Compound  Symmetry  System  Functional  Remark  Result
Pt4Au5  I4/mmm  -  HSE  -  density of states N(E) averaged over approximately EF ± 0.4 eV 0.532 states/eV per atom
Mg2PtPd3  Cmmm  neutral B_{i} defect, 36-atom cell  SOGGA  -  density of states N(E) averaged over approximately EF ± 0.4 eV 0.458 states/eV per atom
TaRh  P4/nmm  Mo_{Ta} defect, 1 in 16  GGA-PBEsol  -  density of states N(E) averaged over approximately EF ± 0.4 eV 0.838 states/eV per atom
ordered FeGa0.5Al0.5  Pm-3m  neutral V_{Al} defect (site 2 of 2), 32-atom cell  r²SCAN  -  density of states N(E) averaged over approximately EF ± 0.4 eV 0.714 states/eV per atom; near-EF spin polarization -52.49 %; maximum spin magnetic moment on a single atom 2.778 μB
Sr2PtAl  R3m  neutral V_{Pt} defect, 28-atom cell  HISS  -  density of states N(E) averaged over approximately EF ± 0.4 eV 0.672 states/eV per atom
tungsten  -  Na_{W} defect, 1 in 32  r²SCAN  -  density of states N(E) averaged over approximately EF ± 0.4 eV 0.403 states/eV per atom
ordered In0.5Al0.5S  I4/mcm  neutral V_{S} defect, 32-atom cell  HISS  -  density of states N(E) averaged over approximately EF ± 0.4 eV 0.026 states/eV per atom
Ba3NbFe2O9  P-3m1  Mn_{Fe} defect, 1 in 4  GGA-PBEsol  -  density of states N(E) averaged over approximately EF ± 0.4 eV 0.146 states/eV per atom; near-EF spin polarization -52.81 %; total spin moment per cell 15 μB; maximum spin magnetic moment on a single atom 3.676 μB
NbCo2  Fd-3m  -  r²SCAN  -  density of states N(E) averaged over approximately EF ± 0.4 eV 1.421 states/eV per atom
ordered Nb2In0.5Ga0.5B  P-6m2  neutral V_{B} defect, 32-atom cell  HSE  -  density of states N(E) averaged over approximately EF ± 0.4 eV 0.338 states/eV per atom
VMnIr2  P4/mmm  Ni_{Ir} defect, 1 in 16  r²SCAN  doubtful  density of states N(E) averaged over approximately EF ± 0.4 eV 0.822 states/eV per atom; near-EF spin polarization -32.45 %; total spin moment per cell 15.35 μB; maximum spin magnetic moment on a single atom 3.235 μB
La4Ni3Pb4  R3  -  HSE  -  density of states N(E) averaged over approximately EF ± 0.4 eV 0.531 states/eV per atom